Simulation summary

Formula & Symmetry & Method & Remark & Result \\
\hline
P63/mmc V2AlC(0001) on P42/mnm ZnF2(100), fit 2 & - & r²SCAN+rVV10 with HSE06 band edges & this method failed a lab check: a barrier's change between two metals on one substrate & n-SBH 1.51 eV; p-SBH 4.64 eV \\
In0.4375Ga0.5625As/InP on InP(001) & - & HSE06 with spin–orbit coupling & - & band offset CBM(InP) − CBM(In$_{0.4375}$Ga$_{0.5625}$As) 0.303 eV; band offset VBM(In$_{0.4375}$Ga$_{0.5625}$As) − VBM(InP) 0.454 eV; theoretical band gap E$_{g}$ of In$_{0.4375}$Ga$_{0.5625}$As 0.627 eV; theoretical band gap E$_{g}$ of InP 1.38 eV \\
TiC(100) [Fm-3m] on top of TaB$_{2}$(10-11) [P6/mmm], fit 3 & - & r²SCAN+rVV10 & - & separation work 2.54 J m⁻²; shortest interatomic distance across the interface 1.47 Å; work function of TiC minus that of TaB$_{2}$ 0.0682 eV \\
Pd(111) [Fm-3m] on top of MoO$_{2}$(010) [P2$_{1}$/c] & - & r²SCAN+rVV10 & - & separation work 1.77 J m⁻²; shortest interatomic distance across the interface 1.99 Å; work function of Pd minus that of MoO$_{2}$ -0.824 eV \\
RbCl(110) [Fm-3m]/BaAgSb(10-12) [P6$_{3}$/mmc] stack, fit 2 & - & r²SCAN+rVV10 with HSE06 band edges & - & band offset VBM(RbCl) − VBM(BaAgSb) -4.78 eV; band offset CBM(RbCl) − CBM(BaAgSb) 1.16 eV \\
Ba$_{2}$ZrS$_{4}$(001) [I4/mmm] on top of NaLuS$_{2}$(10-14) [R-3m] & - & r²SCAN+rVV10 & - & separation work 0.555 J m⁻²; shortest interatomic distance across the interface 2.66 Å; interface dipole potential -0.838 eV \\
P63/mmc Cr2AlC(0001) on Pmc21 AlGaN2(100) [wurtzite (11-20)] & - & r²SCAN+rVV10 & - & shortest interatomic distance across the interface 1.97 Å; interface dipole potential 0.0353 eV \\
MnFe6CoRhPt & P4mm & r²SCAN & - & volume 12.6 Å3/atom \\
Ti(0001) [P6$_{3}$/mmc] on top of MgO(100) [Fm-3m], fit 2 & - & r²SCAN+rVV10 & - & shortest interatomic distance across the interface 2.12 Å; interface dipole potential 3.24 eV \\
NaScO$_{2}$(0001) [R-3m]/RbDyO$_{2}$(0001) [R-3m] stack & - & r²SCAN+rVV10 with HSE06 band edges & 4f levels left out & band offset VBM(NaScO$_{2}$) − VBM(RbDyO$_{2}$) 0.556 eV; band offset CBM(NaScO$_{2}$) − CBM(RbDyO$_{2}$) 1.31 eV \\
tetragonal LaYScAlO$_{6}$ & P4$_{2}$, tetragonal & r²SCAN & - & volume 11.7 Å3/atom \\
Pmc21 AlGaN2(100) [wurtzite (11-20)] on Cmc21 Si2N2O(100), fit 3 & - & r²SCAN+rVV10 & - & shortest interatomic distance across the interface 1.76 Å \\
Pr$_{2}$O$_{2}$S(0001) [P-3m1]/WS$_{2}$(0001) [P6$_{3}$/mmc] stack & - & r²SCAN+rVV10 with HSE06 band edges & 4f levels left out & band offset VBM(Pr$_{2}$O$_{2}$S) − VBM(WS$_{2}$) -0.150 eV; band offset CBM(Pr$_{2}$O$_{2}$S) − CBM(WS$_{2}$) 2.22 eV \\
Fd-3m MgAl2O4(110) on P-4m2 AlInAs2(112) [zincblende (110)] & - & r²SCAN+rVV10 & - & separation work 1.39 J m⁻²; shortest interatomic distance across the interface 1.80 Å; interface dipole potential -0.549 eV \\
2D heterostructure InSe/In2Se3-tet & - & HSE06 with r²SCAN's spin-orbit shift & - & theoretical band gap E$_{g}$ of In$_{2}$Se$_{3}$-tet 1.50 eV; theoretical band gap E$_{g}$ of InSe 2.39 eV \\
Pd(111) [Fm-3m] on top of ZrO$_{2}$(101) [P4$_{2}$/nmc] & - & r²SCAN+rVV10 & this method failed a lab check: work of separation & separation work 1.40 J m⁻² \\
Ag$_{2}$ZnSnS$_{4}$(001) [I-42m] on top of WSe$_{2}$(0001) [P6$_{3}$/mmc] & - & r²SCAN+rVV10 & - & separation work 0.373 J m⁻²; shortest interatomic distance across the interface 2.77 Å; interface dipole potential 0.459 eV \\
LuPd(100) [Pm-3m] on top of CaO(100) [Fm-3m] & - & r²SCAN+rVV10 & this method failed a lab check: work of separation & separation work 1.64 J m⁻² \\
TaS$_{2}$(0001) [P6$_{3}$/mmc] on top of ZrSi$_{2}$(021) [Cmcm] & - & r²SCAN+rVV10 & - & separation work 0.784 J m⁻²; shortest interatomic distance across the interface 2.21 Å; work function of TaS$_{2}$ minus that of ZrSi$_{2}$ 1.21 eV \\
P42/mnm TaO2(110) on Pm-3m SrTiO3(100) & - & r²SCAN+rVV10 with HSE06 band edges & this method failed a lab check: a barrier's change between two metals on one substrate & n-SBH 0.136 eV; p-SBH 3.20 eV \\
Im-3m Ta(110) on F-43m BAs(110) & - & r²SCAN+rVV10 with HSE06 band edges & this method failed a lab check: a barrier's change between two metals on one substrate & n-SBH 0.979 eV; p-SBH 0.775 eV \\
β-Al$_{0.5}$Ga$_{1.5}$O$_{3}$/β-AlGaO$_{3}$, coherently strained to (001)-oriented β-Ga$_{2}$O$_{3}$ & - & a dielectric-dependent hybrid with spin–orbit coupling & - & band offset CBM(β-AlGaO$_{3}$) − CBM(β-Al$_{0.5}$Ga$_{1.5}$O$_{3}$) 0.494 eV; theoretical band gap E$_{g}$ of β-Al$_{0.5}$Ga$_{1.5}$O$_{3}$ 5.39 eV; theoretical band gap E$_{g}$ of β-AlGaO$_{3}$ 6.04 eV \\
interface between HfC and ZnS(110) & - & r²SCAN & - & interfacial energy γ 0.417 J m⁻² \\
hexagonal Hf$_{3}$V$_{3}$BeGe$_{2}$ & P-62m, hexagonal & GGA-PBEsol & - & formation enthalpy -0.47 eV atom⁻¹ \\